Computed values

[DFT (r2SCAN)] CoCu3Al6 (P3m1): K0 = 127 GPa
[r²SCAN+D3(BJ)] TiMo2TaS8 (P-6m2), -0.8% uniaxial strain along [1-100]: mean transverse normal strain = 0.173 %
[DFT (r2SCAN)] tetragonal Co5GaAs (P4/mmm, #123): mean atomic volume = 12.1 Å³/atom
[DFT (r2SCAN)] orthorhombic TiMnFePt (Pmmm, #47), ε_[001] = +2.4%, uniaxial (remark: doubtful): total magnetic moment per atom = 1.23 Bohr magnetons per atom
[DFT (r2SCAN)] BaPdSiGe2 (I4mm): ΔHf = -0.55 eV atom⁻¹
[MS1] Au (Fm-3m), -2.4% uniaxial strain along [110] (remark: doubtful: the k-mesh, or the interpolation on it, may be too coarse): strain energy Es = 1.188 meV atom⁻¹, uniaxial stress (+ tensile, − compressive) = -3.136 GPa
[DFT (PBEsol)] tetragonal GdSc2ZnN (P4/mmm, #123), pressure: 10 GPa: volumetric change = -8.110 %
[DFT (PBEsol)] cubic Mn3Ge (Pm-3m, #221), up-up-down magnetic order: mean atomic volume = 12.0 Å³/atom